Computed values

RPBE predicts that Mg diffusion along the Σ5 (210)[001] symmetric tilt grain boundary in fcc Al (remark: the same calculation in r2SCAN missed its lab check) has an energy of the substitutional Mg above the most stable state of Mg there of 0.00 eV, an energy of the pair of substitutional Mg and a vacancy on Al sites above the most stable state of Mg there of 0.16 eV and an energy of the Mg interstitial or interstitialcy above the most stable state of Mg there of 0.16 eV.